layered hexagonal (held flat) AlN with Mg on 16.7% of the cation sites and Zr on 16.7% of the cation sites (clamped to the wurtzite phase's (0001) plane at +1% biaxial strain, one quasi-random Al32Mg8Zr8N48 cell) was studied in r2SCAN+rVV10, where its effective coordination number of N equals 3.7 and its mean bond length of N equals 1.920 Å.
Within r2SCAN+rVV10, Zn-Mo co-doped wurtzite GaN with 37.5% Zn and 12.5% Mo on the cation sites (relaxed lattice parameters and positions (zero stress), one Ga24Zn18Mo6N48 SQS, no configurational averaging) is found to have an effective coordination number of N of 3.7 and a mean bond length of N of 1.952 Å.
layered hexagonal phase of AlN containing magnesium at 16.7% and titanium at 16.7% of the cation sites, constrained to stay flat (on a wurtzite-phase (0001) template at +1% epitaxial strain, single quasirandom Al32Mg8Ti8N48 supercell) was studied in r2SCAN+rVV10, where its effective coordination number of N equals 3.9 and its mean bond length of N equals 1.895 Å.
layered hexagonal phase of AlN containing strontium at 4.17% and titanium at 4.17% of the cation sites, constrained to stay flat (relaxed lattice parameters and positions (zero stress), one Al44Sr2Ti2N48 SQS, no configurational averaging) was studied in r2SCAN+rVV10, where its effective coordination number of N equals 4.4 and its mean bond length of N equals 1.955 Å.
Within r2SCAN+rVV10, layered hexagonal phase of AlN containing magnesium at 8.33% and hafnium at 8.33% of the cation sites, constrained to stay flat (on a wurtzite-phase (0001) template at +2% epitaxial strain, single quasirandom Al40Mg4Hf4N48 supercell) is found to have an effective coordination number of N of 3.9 and a mean bond length of N of 1.904 Å.
Within r2SCAN+rVV10, Be/Zr co-doped rocksalt AlN with 16.7% Be and 16.7% Zr on the cation sites (relaxed lattice parameters and positions (zero stress), one Al32Be8Zr8N48 SQS, no configurational averaging) is found to have an effective coordination number of N of 4.9 and a mean bond length of N of 2.000 Å.
Within r2SCAN+rVV10, layered hexagonal phase of GaN containing magnesium at 25% and germanium at 25% of the cation sites, constrained to stay flat (relaxed lattice parameters and positions (zero stress), one Ga24Mg12Ge12N48 SQS, no configurational averaging) is found to have an effective coordination number of N of 3.9 and a mean bond length of N of 1.971 Å.